{"formula": "hexagonal GaInO3", "xc": "GGA-PBE", "energy of formation [eV per atom]": -1.69}
{"formula": "zinc blende AlP", "sg": "F-43m, #216", "xc": "r²SCAN", "energy of formation [eV per atom]": -0.76, "lab value": "formation enthalpy = -164.4 kJ/mol (zincblende, 298.15 K)"}
{"formula": "chiolite (Al3F14Na5)", "xc": "GGA-PBEsol", "energy of formation [eV per atom]": -3.24, "lab value": "formation enthalpy = -7581.4 kJ/mol (chiolite, single crystal, 298.15 K, solid-electrolyte emf)"}
{"formula": "aragonite CCaO3", "sg": "Pnma, #62", "xc": "DFT-LDA", "energy of formation [eV per atom]": -2.58, "lab value": "formation enthalpy = -1207.8 kJ/mol (aragonite, 298.15 K)"}